V3MgN in Pm-3m, #221 by DFT-HSE06 => computed band gap 0.0 eV
Zn5Se3STe in Cm, #8, biaxial ε_∥ = +2%, (001) plane by r2SCAN0 => computed band gap 3.0 eV
TaLa3O7 in C2221, #20 by HSEsol => computed band gap 5.2 eV [experiment: TaLa3O7 (orthorhombic weberite, Cmcm): band gap 4.6 eV]
SnGeBi2Te5 in R3m, #160, +2.4% strain along [1-100], no Poisson relaxation by r2SCAN0 => computed band gap 0.8 eV